Simulation summary

[r²SCAN] arsenopyrite-type FeAsTe, NM calculation: formation energy = -0.12 eV/atom
[HSE06] CuNa2P [P63/mmc]: net magnetic moment μ = 0.00 μ_B/atom